First-principles data

Calculations on S-decorated O vacancy near the interface of amorphous HfO2 on amorphous InGa3Zn2O8 (a-HfO2 side of interface 1, d = 0.2 Å) with DFT-HSE06 (remark: one site in one model; a metastable level; includes a wider rearrangement of the stack; its depth differs with its charge; this method missed its lab check) yield a transition level above valence band of amorphous InGa3Zn2O8 (+3/+2) of 1.81 eV.
With DFT-r2SCAN, we obtain for an O vacancy with added N near the interface of amorphous Al2O3 on amorphous InGa3Zn2O8 (0.3 Å into the amorphous InGa3Zn2O8 from interface 1) (remark: one site in one model; a metastable level in HSE06; the glass itself may hold the carrier; includes a wider rearrangement of the stack; the same calculation in HSE06 missed its lab check) a transition level above valence band of amorphous InGa3Zn2O8 (+2/+1) of 1.45 eV.